We ran DFT-PBE on Li₄I₃Cl (Pm3̄m, #221) and found that its GH is 13.10 GPa, its Hill-averaged Young's modulus is 32.64 GPa, its highest Γ-point phonon frequency of the simulation cell is 200.1 cm-1, its Hill-averaged Poisson ratio is 0.245, its speed of sound (longitudinal, polycrystalline) is 3.256 km s⁻¹ and its vt (polycrystal) is 1.891 km s⁻¹.